Computed values

AlN, complex of a zirconium-for-aluminum substitution and a calcium-for-aluminum substitution, charge +1, spin 1/2, about C1 symmetry, nucleus: Al with 4 N at 1.85 to 1.90 Å, 1.9 Å from the atom with the most spin, the higher in isotropic coupling's size of 2 such | HSE06 (remark: the isotropic part lacks core polarization) | smallest-magnitude principal component of A(²⁷Al): -26.8 MHz | ²⁷Al principal hyperfine constant A_ii (middle in magnitude): -29.0 MHz | ²⁷Al principal hyperfine constant A_ii (largest in magnitude): -29.7 MHz
theta-Al2O3, complex of a magnesium-for-aluminum substitution and a magnesium-for-aluminum substitution, charge 0, spin 1, on the Al site with 6 O at a mean 1.93 Å and the Al site with 6 O at a mean 1.93 Å, about Ci symmetry, nucleus: Al with 6 O at 1.87 to 1.96 Å, 1.96 Å from the atom with the most spin, mean of 2 alike | HSE06 (remark: the isotropic part lacks core polarization) | smallest-magnitude principal component of A(²⁷Al): -6.61 MHz | ²⁷Al principal hyperfine constant A_ii (middle in magnitude): -8.11 MHz | ²⁷Al principal hyperfine constant A_ii (largest in magnitude): -8.25 MHz